DFT results

According to r2SCAN meta-GGA, Ta2WCN2 [Amm2] has a mass per unit volume of 14.28 g/cm³, an energy relative to competing phases of 114 meV/atom, a cohesion energy of 7.70 eV per atom and a DOS at the Fermi level of 0.12 per eV per atom.
At the HSE06 hybrid DFT level, thallium silver mercury telluride (TlAgHgTe2) [No. 62] shows a calculated energy gap of 0.85 eV.